DFT results

| Formula | Space group | System | Theory | Remark | Result |
|---|---|---|---|---|---|
| Rh2Si(012) surface | Pnma | outer planes as cut: Rh/Rh/Rh/Rh at depths of 0.0/0.1/0.7/0.8 Å, axes: 5.5 × 3.9 × 7.4 Å | RPBE//rev-vdW-DF2 | not checked against measurements | electron work function 4.46 eV |
| In-Ga-Zn oxide (amorphous, 2:1:1 metal atomic ratio) | - | In atom (bonded to 5 O; to 4 O without the defect; 3.86 Å from the defect) at interstitial H (charge -1; as H on metal; nearest metals In at 1.8 Å, In at 2.3 Å, Zn at 2.4 Å, Zn at 3.0 Å and Zn at 3.1 Å) | r2SCAN | such values missed their lab check, which had only other elements; a learned potential made the glass; usually not the lowest form at this charge | ¹¹⁵In nuclear quadrupole coupling constant (C_Q) 242 MHz; ηQ 0.58 |
| zinc-blende InP | F-43m | C on P's site, charge -1, no free-carrier scattering, 1e20 defects/cm³, 300 K, relaxation-time approximation | r2SCAN + T-matrix and Boltzmann transport | this method missed its lab check on dopants that give free carriers; the defect's scattering is probably a little low | phonon frequency f_50 at 50% of the accumulated κph 1.3 THz; MFP at the 50% point of the phonon thermal conductivity accumulation function 620 nm |
| Mg + Pd system (two neutral atoms in free space) | - | lowest electronic state found, spin-unrestricted | scalar-relativistic ωB97M-V | unlike r2SCAN's | excess of α over β electrons at an interatomic distance of 0.45 Å 0.00 |
| one Pt atom on free-standing monolayer 1H-WSe2 with two neighbouring Se vacancies in the upper face | - | - | HSE06+rVV10 on r2SCAN+rVV10 geometries | not checked against measurements; the path crosses beside the opening | Eb(top→bottom) through the sheet, referenced to the landing site 4.63 eV; crossing barrier from the lower face to the upper face, with the landed adatom as initial state 1.33 eV |
| gas-phase reaction Mo(NMe2)5 → MoH(NMe2)4 + MeN=CH2 | - | - | ωB97M(2)//PBE0-D3(BJ) | not checked against measurements; the saddle lies below the separated products | enthalpy of activation at 298 K (one step) 126.6 kJ/mol |
| amorphous SiO2 with 4.1 OH per 100 Å² of surface | - | reaction [C2H5O]* + MoCl5 → Cl* + [C2H5O]MoCl4 at a full inhibitor layer of ethanol (bound by EtOH + OH* → C2H5O* + H2O; 3.4 per nm²), less one molecule per cell,, 1.45 nm² cell | HSE06-D3(BJ)//r2SCAN+rVV10 | not checked against measurements; one patch of a glass that a learned potential made; the slab has a lower form | ΔE‡ relative to the separated reactants 0.29 eV; transition-state energy relative to the adsorbed state 1.40 eV; reaction energy from the separated reactants to the adsorbed products -0.63 eV; overall reaction energy, separated reactants to separated products -0.03 eV |
| gas-phase reaction Mo(CO)5(thf) → Mo(CO)5 + THF | - | thf: tetrahydrofuran | a collision-limit estimate on PBE0-D3(BJ) | not checked against measurements | upper-bound log10 k(p→∞) at 200 °C, with k in s⁻¹ 7.1; upper-bound log10 k(p→∞) at 300 °C, with k in s⁻¹ 9.1; upper-bound log10 k(p→∞) at 400 °C, with k in s⁻¹ 10.5 |
| molecular O2 interstitial defect in amorphous InZnO (In/Zn = 1/3) | - | charge -2, as a peroxide ion, with O bonded to Zn at 2.14 Å, In at 2.14 Å, Zn at 2.43 Å, and O bonded to Zn at 1.96 Å, Zn at 2.03 Å | r2SCAN | a learned potential made the glass; in a larger cell the conduction band may take its electrons | interatomic distance in the O–O bond 1.493 Å; highest local vibrational mode frequency of the defect (harmonic, frozen host) 855 cm^-1; mean Bader atomic charge QB of the specified O atoms -0.71 e |
| atomic H adsorbed on Si-terminated CoSi2(111) precovered with 16.1 Si per nm² | - | 1.12 nm² cell | rev-vdW-DF2 | - | shortest H–Si bond length between adsorbate and surface 1.50 Å |
| 4H-SiC | P63mc | interstitial C next to interstitial H, 4H polytype, charge 0, Cs symmetry, local vibrational mode: the 4th highest of 7, a bend or wag of H across its bond to C | r2SCAN | - | harmonic vibrational frequency shift on substituting ¹³C for the defect's ¹²C -3.7 cm^-1 |
| diffusion of the interstitial C along the Σ5 (310)[001] symmetric tilt grain boundary in L12 Al3Sc | - | - | PBEsol | not checked against measurements | defect segregation energy, E_seg, from the Al3Sc bulk to the boundary (negative for attraction) -0.81 eV |
| bare Cu(111) | - | reaction BuSH → SBu* + H* (by S-H scission; BuSH = butanethiol), 0.88 nm² cell | RPBE//r2SCAN+rVV10 | r2SCAN+rVV10 missed its lab check on barriers | transition-state energy relative to the adsorbed state 0.56 eV; ΔE‡ relative to the separated reactants 0.78 eV |
| amorphous InGaZnO4 cooled from the melt at 270 K/ps | - | O atom (bonded to 1 Ga and 3 Zn at 1.92 to 2.31 Å), defect-free, quenched sample 8 | r2SCAN | such values missed their lab check; a learned potential made the glass | ¹⁷O quadrupolar coupling constant C_Q -2.91 MHz; ηQ 0.86 |
| silicon–hydrogen bond cleavage by the HF2⁻ ion in water for silicon modeled as a SiH(SiH3)2-H cluster | - | 2 further explicit waters, etchant at 1 mol/L, associative path | PBE0-D3(BJ)/SMD//B3LYP-D4 | this method missed its lab check | overall free-energy barrier ΔG‡ (25 °C, largest climb from the reactants or any earlier minimum) 78.4 kJ/mol; per-bond log10 TST rate (rate in s⁻¹) for 1 M etchant at T = 25 °C -0.9 |
| gaseous SnH2(NH2) | - | name: amidodihydridotin | r2SCAN-D4//ωB97X-D3(BJ) | not checked against measurements | VIE 7.78 eV; adiabatic ionisation potential (AIP) 7.05 eV; VEA 0.97 eV; adiabatic electron affinity EA_ad 1.69 eV; anion vertical electron detachment energy (VEDE) 2.31 eV |
| reaction Ru(EtCp)(dmpd)* → Ru(cyclo[C(CH2CH3)CCHCHCH])(dmpd)* + H* on Ru(10-15) | - | dmpd: 2,4-dimethylpentadienyl | r2SCAN+rVV10//rev-vdW-DF2 | the same calculation in rev-vdW-DF2 missed its lab check; the barrier may be far too high, as the path may not begin at the reactant's lowest pose | Ea from the adsorbed reactant 1.09 eV; apparent activation energy relative to the gas-phase reactant -3.61 eV |
| amorphous In-Ga oxide (In:Ga = 3:1) | - | O atom (bonded to 1 In and 2 Ga; 3.15 Å from the defect) at an O vacancy holding one H (charge -1; as H on metal; the missing O was bonded to 3 In and 1 Ga; nearest metals In at 2.0 Å, Ga at 2.1 Å, In at 2.5 Å, In at 3.3 Å and In at 3.6 Å) | r2SCAN | not checked against measurements; a learned potential made the glass; it may ionize in a larger cell; metals trap two of the electrons, and in HSE06 such forms are almost never as stable as charge +1; includes a lasting rearrangement of the glass; without the cell's charged background, about 0.2 eV higher per unit of positive charge; with the core hole its sign may differ | ΔEB(O 1s, initial state) with respect to the pristine-film O average -0.19 eV; change in the atom's initial-state O 1s binding energy on introducing the defect -0.06 eV |
| gaseous (2,4-dimethylpentadienyl)(ethylcyclopentadienyl)ruthenium (Ru(EtCp)(dmpd)) | - | C atom (bonded to H, 2 C and Ru; C-C 1.43 Å, C-Ru 2.18 Å), isolated molecule | HSE06 ΔSCF on r2SCAN+rVV10 geometries | its lab check passed, but lacked some of these elements | EB(C 1s) (E_vac = 0, calibrated to one experimental line) 290.06 eV; C 1s core-level shift with respect to C bound to 4 H atoms in gaseous CH4 -0.78 eV |
| cubic dysprosium sesquioxide | - | Ge replacing Dy, Wyckoff 8a site with 6 O neighbours, mean distance 2.28 Å, chemical potentials set to the elemental phases | r2SCAN with HSE06 band edges | the guest's 4f shell is frozen; not checked against measurements | ΔHf (EF = E_VBM + Eg/2) 5.85 eV; lowest-formation-energy charge state at midgap 1 e |
| gas-phase dissociative electron attachment e⁻ + ZnCl(StBu) → ZnCl + StBu⁻ | - | - | B2GP-PLYP-D3(BJ)//ωB97X-D3(BJ) | not checked against measurements | thermochemical threshold at 0 K 1.41 eV |
| gaseous [InH3]2 | - | name: indium trihydride dimer | ωB97X-D3(BJ) | - | In-In internuclear distance 2.865 Å; shortest In–H interatomic distance 1.702 Å |
| adsorbed gold cluster of 5 atoms on graphene | - | unreacted with the surface | PBEsol | the same calculation in r2SCAN+rVV10 missed its lab check; a larger cell may hold a lower, longer shape; the program warned about an electronic state | energy of the heaped or upright form less the flat-lying form -0.53 eV |
| Si–N bond cleavage by aqueous OH⁻ in the silicon nitride cluster model Si(NH2)(OH)2-NHSiH3 | - | 3 further explicit waters, etchant at 1 mol/L, associative path | DLPNO-CCSD(T)/CBS//B3LYP-D4 plus ωB97M-V/SMD solvation | this method missed its lab check; the change with temperature is unreliable; probably overstates the barrier, as another protonated group would leave first; ωB97M-V's Si-N barriers are far below those from measured etch rates | per-bond log10 TST rate (rate in s⁻¹) for 1 M etchant at T = 80 °C 4.0 |
| polar orthorhombic (space group No. 29, Pca2_1) HfO2 containing Mo on 12.5% of cation sites and compensating cation-site vacancies on 6.25% of cation sites | - | stress-free, one quasi-random Hf26Mo4O64 cell | PBEsol | not checked against measurements | mean high-frequency relative permittivity 5.43 |
| single Ni adatom at a B-type step on Ni(111) | - | - | transition-state theory on r2SCAN+rVV10 with RPBE's prefactor | this method missed its lab check on barriers | k_edge per path for hopping along the step foot (T = 25 °C) 200000 s⁻¹; k_edge per path for hopping along the step foot (T = 100 °C) 5.1e+06 s⁻¹; k_edge per path for hopping along the step foot (T = 250 °C) 2e+08 s⁻¹; k_edge per path for hopping along the step foot (T = 400 °C) 1.6e+09 s⁻¹ |
| gaseous AsOF3 | - | name: trifluorooxoarsenic | binary-encounter-Bethe (BEB) theory on Hartree-Fock orbitals with an ωB97M-V threshold | not checked against measurements | 15 eV total electron ionisation (EI) cross-section 0.214 Å²; 20 eV total electron ionisation (EI) cross-section 0.806 Å²; 30 eV total electron ionisation (EI) cross-section 2.73 Å²; 50 eV total electron ionisation (EI) cross-section 5.02 Å²; 70 eV total electron ionisation (EI) cross-section 6.03 Å²; 100 eV total electron ionisation (EI) cross-section 6.51 Å² |
| perovskite-type CaTiO3 | - | stress-free, space group Pnma, pseudocubic axes a ≤ b ≤ c, single domain at 0 K and fixed strain | r2SCAN+rVV10 with PBEsol's Born charges and ε∞ | this method missed its lab check; a very soft mode makes the permittivity uncertain along one axis; functionals disagree over twofold along one direction; the soft mode is very sensitive to the pseudopotentials; r2SCAN+rVV10 overestimates undoped CaTiO3's permittivity | smallest principal component of the static permittivity tensor 287; principal static dielectric constant ε2 (ε1 ≤ ε2 ≤ ε3) 481; largest eigenvalue of the static dielectric tensor 710 |
| anatase TiO2 | I41/amd | interstitial Cu, with the pure elements as reservoirs | rev-vdW-DF2 with HSE06 band edges | a lower state may be missing; not checked against measurements | ΔHf (EF = E_VBM + Eg/2) -0.33 eV; lowest-formation-energy charge state at midgap 2 e |
| TiN(001)/P4mm-KNbO3(001)/TiN(001) capacitor under short-circuit boundary conditions | - | 17 cation planes thick, ending in NbO2, rock-salt TiN strained to fit the film, abrupt single-domain model, at the interface that the polarization points toward | r2SCAN+rVV10 | not checked against measurements; the electrode is strained by up to 6.0% | N_contacts/A for Nb(film)–Ti(electrode) 25.4 per nm²; shortest contact distance between film Nb and electrode Ti atoms 2.88 Å; mean contact distance d(Nb_film–Ti_electrode) 2.88 Å |
| hydroxylated m-HfO2(-111) with terminal and bridging OH coverages of 2.3 and 2.3 nm⁻² | - | surface Hf atom (bonded to 6 O, and to N of the adsorbate; 1.8 Å below the adsorbate-free surface's top heavy atom; one of 2 alike) beside the adsorbed product of the step O-H* + Zr(NMe2)4 → O-Zr(NMe2)3* + HNMe2, coverage 0.76 per nm² | r2SCAN ΔSCF on r2SCAN+rVV10 geometries | its lab check passed, but had no case like this; its calibration, in a metal, may not carry over; the product may have lower forms; less sure for a transition metal in a compound | Hf 4f7/2 core-electron binding energy (CEBE) from the adsorbate-free substrate's vacuum level on a scale anchored to one measured line 21.29 eV |
| parallel bilayer of HfSe2 on GaSe midway between AbbA BcA and AbbA CaB stacking | - | sites lettered from the bottom, anions in capitals, strained to a common lattice | optB86b-vdW | not checked against measurements | electrostatic potential of the top vacuum region relative to the bottom one -34.5 mV |